Computed values

DFT (PBEsol) run on Br₄FeI₄Ni₃, ultrathin sheet (remark: doubtful: the cell and its end members may not have kept one structure) finished: alloy formation energy referenced to the corresponding NiIBr and FeIBr sheets = 5.488 meV/atom